## an isolated pair of neutral Ti and Bi atoms, lowest electronic state found, classical scattering by the repulsive part of the potential, by centre-of-mass energy
scalar-relativistic ωB97M-V results
remark: not checked against measurements
σ_MT(E = 100 eV): 5.08 Å²
σ_MT(E = 300 eV): 3.10 Å²
σ_MT(E = 1000 eV): 1.66 Å²
σ_MT(E = 3000 eV): 0.877 Å²